Simulation summary

monoclinic Al2 Ga1 In5 N8 [Cm, #8], -3.6% isotropic strain within the (001) plane / DFT (PBEsol) / volume: 13.0 Å³/atom